Computed values

| Crystal | Functional | Remark | Result |
|---|---|---|---|
| dissociation of adsorbed AlCl3 into adsorbed AlCl2 and Cl on Mo(321) | harmonic transition-state theory on r2SCAN+rVV10//rev-vdW-DF2 | the same calculation in rev-vdW-DF2 missed its lab check on barriers; it probably has a faster way to split | log10 k_fwd (s⁻¹) at 200 °C 11.2; log10 k_fwd (s⁻¹) at 300 °C 11.4; log10 k_fwd (s⁻¹) at 400 °C 11.6; log10 kb (s⁻¹ per site, unit coverages) at 300 °C 4.5; log10 of the fraction of gas-phase collisions with the surface that lead to reaction at 300 °C 0.0 |
| CCHCH2CHCCCH2CO* fragmentation step giving CH2CCCHCH2CHC* + CO* on an Ir(111) slab | harmonic transition-state theory on r2SCAN+rVV10//rev-vdW-DF2 | the same calculation in rev-vdW-DF2 missed its lab check on barriers | log10 k_fwd (s⁻¹) at 200 °C 5.1; log10 k_fwd (s⁻¹) at 300 °C 6.6; log10 k_fwd (s⁻¹) at 400 °C 7.7; log10 kb (s⁻¹ per site, unit coverages) at 300 °C 0.1 |
| the reaction CH2CO* → CH2* + CO* on Ru(0001) | harmonic transition-state theory on r2SCAN+rVV10//rev-vdW-DF2 | the same calculation in rev-vdW-DF2 missed its lab check on barriers; no saddle, as the path falls straight to the products | log10 k_fwd (s⁻¹) at 200 °C 9.8; log10 k_fwd (s⁻¹) at 300 °C 10.5; log10 k_fwd (s⁻¹) at 400 °C 11.0; log10 kb (s⁻¹ per site, unit coverages) at 300 °C 2.2; log10 of the fraction of gas-phase collisions with the surface that lead to reaction at 300 °C 0.0 |
| dissociation of adsorbed CHCHO into adsorbed C2H2 and O on Ni(111) | harmonic transition-state theory on r2SCAN+rVV10//rev-vdW-DF2 | the same calculation in rev-vdW-DF2 missed its lab check on barriers | log10 k_fwd (s⁻¹) at 200 °C 2.8; log10 k_fwd (s⁻¹) at 300 °C 4.5; log10 k_fwd (s⁻¹) at 400 °C 5.7; log10 kb (s⁻¹ per site, unit coverages) at 300 °C -1.5 |
| SiCl2N(CH3)2* → N(CH3)2* + SiCl2* on the Si-terminated (10-11) surface of hexagonal MoSi2 | harmonic transition-state theory on r2SCAN+rVV10//rev-vdW-DF2 | the same calculation in rev-vdW-DF2 missed its lab check on barriers; no saddle was found on the path | log10 k_fwd (s⁻¹) at 200 °C 8.8; log10 k_fwd (s⁻¹) at 300 °C 9.8; log10 k_fwd (s⁻¹) at 400 °C 10.5; log10 kb (s⁻¹ per site, unit coverages) at 300 °C 6.8 |
| dissociation of adsorbed TiBr into adsorbed Ti and adsorbed Br on the Si-terminated (111) surface of C54 TiSi2 | harmonic transition-state theory on rev-vdW-DF2 | this method missed its lab check on barriers | log10 k_fwd (s⁻¹) at 200 °C 1.9; log10 k_fwd (s⁻¹) at 300 °C 3.7; log10 k_fwd (s⁻¹) at 400 °C 4.9; log10 kb (s⁻¹ per site, unit coverages) at 300 °C 12.8 |
| conversion of adsorbed CH3CH(CH3)N and adsorbed oxygen into adsorbed CH3C(CH3)N and adsorbed OH on Cu(111) | harmonic transition-state theory on optB88-vdW//rev-vdW-DF2 | the same calculation in rev-vdW-DF2 missed its lab check on barriers | log10 of the site-normalized forward rate constant in s⁻¹ at unit coverages, 200 °C 4.8; log10 of the site-normalized forward rate constant in s⁻¹ at unit coverages, 300 °C 6.3; log10 of the site-normalized forward rate constant in s⁻¹ at unit coverages, 400 °C 7.4; log10 kb (s⁻¹ per site, unit coverages) at 300 °C -0.8 |
| the reaction Ti(CH3)* → Ti(CH2)* + H* on Si-terminated TiSi(210) (axes b < c < a) | harmonic transition-state theory on optB88-vdW//rev-vdW-DF2 | the same calculation in rev-vdW-DF2 missed its lab check on barriers | log10 k_fwd (s⁻¹) at 200 °C 3.6; log10 k_fwd (s⁻¹) at 300 °C 5.3; log10 k_fwd (s⁻¹) at 400 °C 6.5; log10 kb (s⁻¹ per site, unit coverages) at 300 °C 8.6 |
| reaction Cu(Cp)* → Cu* + (Cp)* on Al-terminated θ-CuAl2(001) | harmonic transition-state theory on optB88-vdW//rev-vdW-DF2 | the same calculation in rev-vdW-DF2 missed its lab check on barriers; the saddle has no imaginary mode on a rigid slab; the surface itself rearranges | log10 k_fwd (s⁻¹) at 200 °C 8.5; log10 k_fwd (s⁻¹) at 300 °C 9.1; log10 k_fwd (s⁻¹) at 400 °C 9.6 |
| the reaction CH3C(O)NCH* → CH3C(O)NC* + H* on Rh(111) | harmonic transition-state theory on RPBE//rev-vdW-DF2 | the saddle has no imaginary mode on a rigid slab | log10 k_fwd (s⁻¹) at 200 °C 11.8; log10 k_fwd (s⁻¹) at 300 °C 12.1; log10 k_fwd (s⁻¹) at 400 °C 12.3; log10 kb (s⁻¹ per site, unit coverages) at 300 °C 6.0 |
| Ti(NH3)Cl(ad) → Ti(HCl)(NH2)(ad) on TiN(100) (N/Ti-terminated) | harmonic transition-state theory on r2SCAN+rVV10//rev-vdW-DF2 | the same calculation in rev-vdW-DF2 missed its lab check on barriers | log10 k_fwd (s⁻¹) at 200 °C -5.3; log10 k_fwd (s⁻¹) at 300 °C -2.1; log10 k_fwd (s⁻¹) at 400 °C 0.3; base-10 logarithm of the reverse reaction rate constant in s⁻¹ at 300 °C 10.7 |
| CH2OH_ad → HCHO_ad + H_ad on Al-terminated γ-TiAl (110) | harmonic transition-state theory on RPBE//rev-vdW-DF2 | - | log10 k_fwd (s⁻¹) at 200 °C 6.9; log10 k_fwd (s⁻¹) at 300 °C 7.9; log10 k_fwd (s⁻¹) at 400 °C 8.6; log10 kb (s⁻¹ per site, unit coverages) at 300 °C -0.2 |
| NH3* + I* -> NH2* + HI* on Al/Ni-terminated NiAl (110) | harmonic transition-state theory on rev-vdW-DF2 | this method missed its lab check on barriers | log10 of the site-normalized forward rate constant in s⁻¹ at unit coverages, 200 °C -7.4; log10 of the site-normalized forward rate constant in s⁻¹ at unit coverages, 300 °C -4.1; log10 of the site-normalized forward rate constant in s⁻¹ at unit coverages, 400 °C -1.7; log10 kb (s⁻¹ per site, unit coverages) at 300 °C 8.9 |
| elementary step Mo(NH2)Br3* → Mo(NH2)Br2* + Br* on β-Mo2N(001) (Mo/N termination) | harmonic transition-state theory on r2SCAN+rVV10//rev-vdW-DF2 | the same calculation in rev-vdW-DF2 missed its lab check on barriers; may include the slab's own magnetism | log10 k_fwd (s⁻¹) at 200 °C 5.4; log10 k_fwd (s⁻¹) at 300 °C 6.7; log10 k_fwd (s⁻¹) at 400 °C 7.7 |
| elementary step *Al(N(CH3)2)Cl → *Al(N(CH3)2) + *Cl on the Al termination of Al3Ti(110) | harmonic transition-state theory on r2SCAN+rVV10//rev-vdW-DF2 | the same calculation in rev-vdW-DF2 missed its lab check on barriers | log10 k_fwd (s⁻¹) at 200 °C 2.4; log10 k_fwd (s⁻¹) at 300 °C 4.2; log10 k_fwd (s⁻¹) at 400 °C 5.4; log10 kb (s⁻¹ per site, unit coverages) at 300 °C 12.6 |
| *TaI5 + *AlI2 → *TaI4 + *AlI3 on Al-terminated Al3Ta(110) | harmonic transition-state theory on r2SCAN+rVV10//rev-vdW-DF2 | the same calculation in rev-vdW-DF2 missed its lab check on barriers | log10 of the site-normalized forward rate constant in s⁻¹ at unit coverages, 200 °C 12.4; log10 of the site-normalized forward rate constant in s⁻¹ at unit coverages, 300 °C 12.4; log10 of the site-normalized forward rate constant in s⁻¹ at unit coverages, 400 °C 12.4; log10 kb (s⁻¹ per site, unit coverages) at 300 °C -1.0 |